DFT results

When the 3R-AgFeO2(11-20) surface (AgFeO2 termination above AgFeO2) is calculated with r2SCAN+U, the theoretical surface bandgap E_g is 1.57 eV.